chalcopyrite magnesium silicon nitride (space group I-42d) by MACE-MPA-0 (machine-learned potential) -> ΔE relative to Pna21 33.34 meV per atom